Calculated properties

bare cubic TaN(100), distorted, surface Ta atom (bonded to H and 5 N; 0.5 Å below the adsorbate-free surface's top heavy atom) beside reacted HF (split into F (on Ta) and H (on Ta)), coverage 0.65 per nm² | RPBE ΔSCF on r²SCAN+rVV10 geometries (remark: its lab check passed, but had no case like this; the thin slab distorts; the surface is metastable, as it has a lower form; the slab is probably too thin, so it may be 0.4 eV off; its calibration, in a metal, may not carry over; other products may be lower) | Ta 4f7/2 binding energy (referenced to the Fermi level, calibrated to one measured line) 23.60 eV